First-principles data

iron scandium indium sulfide Fe2ScIn3S8 in R-3m / MACE-MPA-0 (machine-learned potential) / modulus of rigidity (Hill average) 27.80 GPa / Young's modulus (Voigt–Reuss–Hill average) 74.29 GPa / ω_max(Γ) of the simulation cell 294.6 cm⁻¹ / mixing enthalpy with respect to Fd-3m FeIn2S4 and Fd-3m FeSc2S4 15.95 meV atom⁻¹ / νH 0.336 / longitudinal sound velocity vl (polycrystalline) 5.189 km s⁻¹